DFT results

CoGaGe (P4/nmm) by r²SCAN → principal component of the electric field gradient at the cobalt site -3.35 ×10²¹ V/m², EFG asymmetry parameter η at the Co site 0.00, magnitude of e²qQ/h at the Co site 34.1 MHz, position of the highest-frequency peak in the cobalt NQR spectrum 7.30 MHz, principal component of the electric field gradient at the gallium site -5.23 ×10²¹ V/m², EFG asymmetry parameter η at the Ga site 0.00
hexagonal CoCr4Ti9 (P63/mmc) by r²SCAN → Ti–Co nearest-neighbor distance 2.37 angstrom, d_NN(Cr–Cr) 2.50 angstrom, Ti–Cr nearest-neighbor distance 2.67 angstrom
K2CrPN4 (I-4) by r²SCAN → P–N nearest-neighbor distance 1.63 angstrom, Cr–N nearest-neighbor distance 1.77 angstrom, K–N nearest-neighbor distance 2.89 angstrom
trigonal F2O6P2Sb (P-3) by r2SCAN+rVV10 → absolute local spin moment on Sb including SOC 0.19 μ_B
InSnTe3 (C2/m) by r2SCAN+rVV10 → average Bader volume of In 20.8 Å³, average Bader volume of Sn 22.7 Å³, average Bader volume of Te 39.8 Å³
YPd4Sn (C2/m) by r²SCAN → CIELAB lightness L* 77, CIELAB a* 1, CIELAB b* 6, C* value in CIELAB color space 6
CaInNpCl6 (P-31c) by r2SCAN+U → site-resolved magnetic moment (Np) 3.70 μ_B
tetragonal AuPd2Zn4 (I4/mmm) by r²SCAN → Au–Zn nearest-neighbor distance 2.62 angstrom, Pd–Zn nearest-neighbor distance 2.62 angstrom